Simulation summary

Calculations on Ag on Si's site in diamond cubic Si (Fd-3m) (net spin 2 μB at charge +1 and 1 μB at charge 0) with DD-r2SCAN (remark: the spin is unsure; such values missed their lab check) yield a vertical emission energy if radiative (electron capture at charge +1) of 0.81 eV, a vertical photoionization energy (electron release from charge 0) of 0.96 eV, a vertical emission energy if radiative (hole capture at charge 0) of 0.19 eV and a vertical photoionization energy (hole release from charge +1) of 0.34 eV. With DFT-r2SCAN, we obtain for Cd on Si's site in 4H-SiC (P63mc) (on the hexagonal site of Si, net spin 2 μB at charge 0 and 1 μB at charge -1) (remark: such energies were too low in their lab check) a vertical emission energy if radiative (electron capture at charge 0) of 1.70 eV, a vertical photoionization energy (electron release from charge -1) of 2.17 eV, a vertical emission energy if radiative (hole capture at charge -1) of 0.43 eV and a vertical photoionization energy (hole release from charge 0) of 0.91 eV.